When the (S_{O}–N_{O}) defect complex in α-quartz SiO2 (q = +1, point group C1) is calculated with PBEsol at r2SCAN's lattice, the N-S bond distance at the defect site is 1.733 Å.